First-principles data

GaIn2N5Sc2 (R-3m) by MN12-SX → calculated widest band gap in the vicinity of the Fermi level 2.390 eV, calculated electronic gap between occupied and empty levels 2.390 eV
RbSr2TaO5 (Immm) by r2SCAN+rVV10 → volume 15.9 Å3/atom
NbTaW4 (P-1) by DFT-LDA → calculated energy gap 0.00 eV
hexagonal Si3Ti5, Ag_Si, 1 in 12 by TM (remark: doubtful: it includes the strain energy of another functional's geometry) → substitution energy E_sub 3.24 eV
Ba4Mg3Zn (P4/mmm), V_Zn^{0}, 32-atom cell, from the pure elements by r2SCAN meta-GGA → energy of formation 0.50 eV
Fe3Hf4Mn (P4/mmm) by DFT-LDA → density of states within about 0.2 eV of the Fermi energy 0.600 states/eV per atom, electron spin polarization in an energy window around E_F -16.49 %, highest spin magnetic moment among all atomic sites 0.262 μB
Ba3O9ScTi2 (P-3m1), V_O^{0} (next to 1 Sc and 1 Ti), 30-atom cell by PBEsol+U (remark: doubtful) → net spin magnetisation per cell 0.000 μB
(110) AgPd4 surface (Immm), 9.0 Å film by N12 (remark: doubtful: it includes the strain energy of another functional's geometry) → surface energy per unit area 1.34 J m⁻²
AtCl5La2 (Pm), At_i^{0}, 32-atom cell by r2SCAN meta-GGA → net spin magnetisation per cell 1 μB, highest spin magnetic moment among all atomic sites 0.499 μB
Br4FeMn (R-3m), V_Br^{0} (next to 3 Fe), 24-atom cell by r2SCAN+rVV10 (remark: doubtful: the cell, or its vacuum, may be too small for this result) → average outward displacement of the defect's nearest neighbors 0.609 Å, maximum displacement of a host atom from its unrelaxed position 0.683 Å
VO2 (I4/m) by HSE06 hybrid DFT (remark: doubtful) → calculated energy gap 1.13 eV; vs experiment: VO2 (monoclinic): band gap 0.7 eV (semiconducting phase below 67 C)
PdNiGe (P4/nmm), Mo substituting for Ni, 1 in 8 by r2SCAN+rVV10 → substitution energy E_sub 2.40 eV
Fe4Pt3Pd2 (C2/m), (100) surface, 8.0 Å film by r2SCAN meta-GGA (remark: doubtful) → electron spin polarization in an energy window around E_F -60.78 %
Ge2Sc7Te2 (Imm2) by r2SCAN+SOC → density of states within about 0.4 eV of the Fermi energy 0.884 states/eV per atom
Al5NAs4 (Cm), (010) surface, 5.8 Å film by HSE06 hybrid DFT → calculated direct band gap 1.197 eV
AuCsSeTe2 (C2/c) by EV93 → conduction-band effective mass 0.96 m0
GeHfSi2Ti2Zr3 (Amm2) by DFT-LDA → calculated energy gap 0.00 eV
Hf2Se3 (P-31c), V_Hf^{0} (site 2 of 3), 40-atom cell by vdW-DF-C09 → density of states within about 0.4 eV of the Fermi energy 0.403 states/eV per atom
(100) C2NNbTi2 surface (I4mm), 9.2 Å film by optB88-vdW (remark: doubtful: it includes the strain energy of another functional's geometry) → surface energy per unit area 3.39 J m⁻²
Te8Ti3Zr (R-3m), free-standing 2D crystal, 2 layers by DFT-LDA → WF 5.12 eV
(001) FePSe surface (P2_1/c), 10.6 Å film by DFT-LDA → electron affinity 5.30 eV
Nb2S8SnTi (C2), Ag_Sn, 1 in 4 by rVV10 → density of states within about 0.4 eV of the Fermi energy 0.338 states/eV per atom
CaMg5Sc4 (P4/mmm), Ca_Mg^{0} (site 3 of 3), 40-atom cell by r2SCAN meta-GGA → average outward displacement of the defect's nearest neighbors 0.084 Å, maximum displacement of a host atom from its unrelaxed position 0.164 Å
Y3AuAl3Ge2 (P31m) by r2SCAN meta-GGA → cell parameter a 7.043 Å, c-axis length 4.249 Å
(001) MoRh2 surface (Pnma), 12.3 Å film by r2SCAN meta-GGA → calculated energy gap 0.00 eV; vs experiment: bulk MoRh2 (ε, hexagonal, P63/mmc): band gap 0 eV (a metal, no gap)
AgCa4CuN2 (Amm2) by MACE-MPA-0 (machine-learned potential) → volume 20.2 Å3/atom
(100) CoIr2Mn surface (I-4m2), 3.6 Å film by DFT (PBEsol) → WF 4.79 eV
NiRh8 (I4/mmm) by HSE06 hybrid DFT → calculated energy gap 0.00 eV
MoO3-II, Au_Mo, 1 in 8 by DFT (PBEsol) → net spin magnetisation per cell 1 μB, highest spin magnetic moment among all atomic sites 0.908 μB
Al2As4In3Sb (Imm2) by HSE06 hybrid DFT → calculated energy gap 0.89 eV
(11-20) CCrMo2N2 surface (P-6m2), 8.5 Å film by HSE06 hybrid DFT → density of states within about 0.2 eV of the Fermi energy 0.329 states/eV per atom
Al2Ni4ScTi (P4/mmm), In_Al (14-fold site), 1 in 8 by r2SCAN+SOC (remark: doubtful: it includes the strain energy of another functional's geometry) → substitution energy E_sub 0.62 eV